DFT results

Calculations on the gas-phase reaction HfCpCl3 + SiH(OSiH3)3 → HfHCpCl2 + SiCl(OSiH3)3 (second reactant: a molecular model of a hydride; surface modeled: silica) with transition-state theory with Eckart tunneling on PBE0-D3(BJ)//ωB97X-D3(BJ) (remark: not checked against measurements; another of the model's groups binds in the highest saddle, which may lie too low) yield a base-10 logarithm of the limiting high-pressure rate constant k∞ in cm³ molecule⁻¹ s⁻¹ at 100 °C of -27.3, a base-10 logarithm of the limiting high-pressure rate constant k∞ in cm³ molecule⁻¹ s⁻¹ at 200 °C of -25.3, a base-10 logarithm of the limiting high-pressure rate constant k∞ in cm³ molecule⁻¹ s⁻¹ at 300 °C of -23.9 and a base-10 logarithm of the limiting high-pressure rate constant k∞ in cm³ molecule⁻¹ s⁻¹ at 400 °C of -22.9.